Computed values

| Formula | Case | Theory | V per cation [Å3] |
|---|---|---|---|
| zinc blende GaN with Zn on 12.5% of the cation sites and Sn on 12.5% of the cation sites | stress-free, one quasi-random Ga36Zn6Sn6N48 cell | r2SCAN+rVV10 | 23.63 |